| compound | space group | system | functional | remark | result |
|---|---|---|---|---|---|
| ordered CaSn0.75Ge0.25N2 | R-3m | neutral Ca vacancy (site 1 of 2), 32-site supercell, all Δμ = 0 relative to the elemental phases | SevenNet-l3i5 (machine-learned potential) | - | formation energy 3.33 eV |
| Ir2NiGe4 | C2/m | - | r2SCAN | - | lattice constant a 11.65 Å; lattice constant b 3.585 Å; lattice constant c 6.158 Å; density 10.50 g/cm³; mean distance to the nearest neighbour 2.389 Å; β of the conventional cell 115.5 ° |
| HfTi4C5 | I4/m | (100) surface, 10.3 Å film | r2SCAN | - | mean distance to the nearest neighbour 2.089 Å; distance between the film's outermost nuclei 9.585 Å; shortest distance between two atoms 1.939 Å |
| Hf2CN | R3m | neutral Hf vacancy (next to 1 C and 3 N), 28-site supercell, all Δμ = 0 relative to the elemental phases | PBEsol | doubtful: the cell isn't fully relaxed | formation energy 4.35 eV |
| Mg3Y4Ir | P4/mmm | - | r2SCAN | - | lattice constant a 3.603 Å; lattice constant c 15.69 Å |
| ordered ScIn2Te2.5S1.5 | Pm | - | rev-vdW-DF2 | - | density of states within about 0.4 eV of the Fermi level 0.300 states/eV per atom |
| Rh2Ni5Al7 | P2/m | neutral Al vacancy (site 1 of 4), 28-atom cell, from the pure elements | PBEsol | - | formation energy 2.78 eV |
| KGaPo2 | I4/mcm | substitutional Ge on the Ga site, substitution level 1/8 | revPBE0 | doubtful | net spin moment of the cell 1 μB |
| YInSe3 | P3m1 | substitutional Sb on the Se site (next to 1 In), substitution level 1/27 | r2SCAN+D3(BJ) | - | substitution energy 2.94 eV |
| TiCo6Si6 | P-31m | substitutional Sb on the Si site (site 1 of 3), substitution level 1/18 | r2SCAN | doubtful | net spin moment of the cell 2.437 μB |
| K4CuAgSbBi | Cm | - | PBEsol | doubtful: two programs disagree under PBEsol | electron effective mass 0.33 electron masses |
| CsCl-type PdIn | - | substitutional Hf on the In site, substitution level 1/16 | PBEsol | - | substitution energy -0.61 eV |